First-principles data

Task: estimate the HSE06 hybrid DFT result for BiYS3 [P21/m].
Answer: theoretical direct band gap 2.36 eV and theoretical band gap with SOC 1.53 eV

Q: What does r2SCAN meta-GGA give for LuPd2Cu [Pnma]?
A: The bulk elastic modulus is 135 GPa.

Task: estimate the r2SCAN meta-GGA result for MoW12Sc7O48 [P1].
Answer: average volume per atom 18.3 Å³/atom

Q: What does r2SCAN meta-GGA give for BiSrO3 [P21/c]?
A: The clamped-ion permittivity ε∞ computed with the r2SCAN functional is 6.97.

Q: What does r²SCAN+rVV10 give for VCd3Hg8Te12 [P1]?
A: The density ρ is 7.11 g/cm3, the formation energy with respect to competing phases is 48 meV/atom and the E_coh is 2.12 eV atom⁻¹.

Q: What does r²SCAN+rVV10 give for Nb3VS6 [P6322] (remark: the magnetic order is undecided)?
A: The net spin moment is 0.00 μB/atom.

Q: What does DFT (PBEsol) give for Ti3Se4 [P63/m]?
A: The density ρ is 5.25 g/cm3, the formation energy with respect to competing phases is -36 meV/atom and the DOS at the Fermi level is 0.29 per eV per atom.

Task: estimate the RPBE result for a (11-20)-oriented surface of PtBa [P63/mmc] (slab: large).
Answer: hydrogen adsorption energy calculated with the RPBE functional -0.413 eV, DFT-RPBE CO adsorption energy -1.67 eV and relative adsorption energy Ead(H) − Ead(CO) at the RPBE level 1.25 eV

Q: What does r2SCAN meta-GGA give for Al3SmSrO7 [Cmm2]?
A: The average volume per atom is 13.2 Å³/atom.

Task: estimate the r²SCAN+rVV10 result for Pd4H3 [R-3m].
Answer: formation energy -0.08 eV atom⁻¹

Q: What does r2SCAN meta-GGA give for Nb2TbN4 [Cmcm]?
A: The bulk elastic modulus is 257 GPa.

Q: What does r2SCAN meta-GGA give for a (2 0 1)-oriented surface of Mg15PbTe8S8 [C2]?
A: The surface energy is 0.45 J m⁻².

Task: estimate the DFT (PBEsol) result for CuTi3O [Cmcm].
Answer: elastic shear modulus 89 GPa and modulus of elasticity 228 GPa

Q: What does r²SCAN+rVV10 give for kesterite copper zinc silicon selenide?
A: The net spin moment is 0.00 μB/atom.

Q: What does HSE06 hybrid DFT give for AcAlO3 [Pm-3m]?
A: The theoretical direct band gap is 5.60 eV, the density ρ is 8.79 g/cm3 and the formation energy with respect to competing phases is -96 meV/atom.

Task: estimate the r2SCAN meta-GGA result for a (11-20)-oriented surface of Cd4Mg12Te15Se [R3m].
Answer: surface energy 0.36 J m⁻²

Task: estimate the r²SCAN+rVV10 result for a (0 1 0)-oriented surface of tetraphosphorus tetrasulfide (P4S4) [P21/c].
Answer: surface energy 0.16 J m⁻²

Task: estimate the r2SCAN meta-GGA result for copper(I) hexafluoroantimonate (CuSbF6) [Fm-3m].
Answer: bulk elastic modulus 61 GPa

Q: What does r2SCAN meta-GGA give for Ru8RhSr7F48 [P1]?
A: The density ρ is 4.75 g/cm3, the formation energy with respect to competing phases is 25 meV/atom and the E_coh is 4.45 eV atom⁻¹.

Q: What does r²SCAN+rVV10 give for GaIn2P3 [I-4m2]?
A: The bulk elastic modulus is 76 GPa.

Task: estimate the r²SCAN+rVV10 result for La4Sb3Te [I4/mmm].
Answer: net spin moment 0.00 μB/atom

Task: estimate the r2SCAN meta-GGA result for Bi4O4Te3 [Amm2].
Answer: net spin moment 0.00 μB/atom

Task: estimate the HSE06 hybrid DFT result for Nb4SrBaN8 [P-31m].
Answer: theoretical direct band gap 3.42 eV

Q: What does r²SCAN+U+rVV10 give for W5Li7O16 [P1]?
A: The formation energy is -2.23 eV atom⁻¹.

Task: estimate the r2SCAN meta-GGA result for a (1 0 0)-oriented surface of RuLuB2 [Pnma].
Answer: work function φ 2.92 eV

Task: estimate the r2SCAN meta-GGA result for CdSr35Ba18O54 [P1].
Answer: average volume per atom 18.4 Å³/atom

Task: estimate the r2SCAN meta-GGA result for GaPt [P4/mmm].
Answer: density ρ 14.81 g/cm3, formation energy with respect to competing phases 218 meV/atom, E_coh 4.75 eV atom⁻¹ and DOS at the Fermi level 0.37 per eV per atom

Task: estimate the r²SCAN+rVV10 result for LaSi3N5 [P212121].
Answer: density ρ 4.59 g/cm3, formation energy with respect to competing phases -14 meV/atom and E_coh 6.28 eV atom⁻¹

Q: What does DD-RSH-CAM with spin-orbit coupling give for Al2GaP3 [Cc]?
A: The theoretical VBM–CBM gap is 2.40 eV.

Task: estimate the r2SCAN meta-GGA result for the (01-12) surface of MoB3 [R-3m].
Answer: ΔE_ads of undissociated H2O at the r²SCAN level -0.89 eV

Q: What does r2SCAN meta-GGA give for H in an interstitial position in Pd4Ge [P-1]?
A: The H–host binding energy for a single guest atom is -0.03 eV, the change in cell volume induced by one extra hydrogen atom is 4.2 Å^3 and the ΔM_tot of the cell on adding one H atom is 0.00 μ_B.

Task: estimate the r2SCAN meta-GGA result for BiPrCaBaO6 [P-1].
Answer: average volume per atom 15.9 Å³/atom